Crystal  Symmetry  Case  experimental value  Method  Remark  Result
AsB$_{2}$Sb  R3m  neutral vacant B site (next to 3 As and 1 Sb), 32-atom cell, from the pure elements  -  DFT (r2SCAN)  doubtful  formation energy 1.62 eV
nickel thiophosphate  C2/m  neutral Ni-on-S antisite (site 2 of 2), 30-atom cell, from the pure elements  -  rev-vdW-DF2  -  formation energy 1.46 eV
BaO$_{12}$SrTe$_{4}$  Amm2  -  -  DFT (r2SCAN)  -  mean distance from Sr to its 10 nearest neighbours 2.920 Å
cubic potassium tetrahydroborate(110)  F$\bar{4}$3m  7.1 Å film  -  DFT (r2SCAN)  -  ionization potential 6.64 eV
trigonal Se  P3221  neutral Li interstitial, 27-atom cell, from the pure elements  -  DFT-PBEsol  -  formation energy -0.53 eV
aluminium(001)  -  8.1 Å film  work function = 4.41 eV (fcc, (001) face)  RPBE  -  work function 4.27 eV
Cd$_{2}$Te$_{3}$Zn(11$\bar{2}$0)  P3m1  4.5 Å film  -  PW91  doubtful: it includes the strain energy of another functional's geometry  surface energy 0.22 J/m²
LaCoSi  P4/nmm  (100) surface, 10.0 Å film  -  DFT-PBEsol  -  surface energy 1.30 J/m²